tetragonal InZnAgMn in No. 99 by HSE06 hybrid DFT -> incompressibility 64 GPa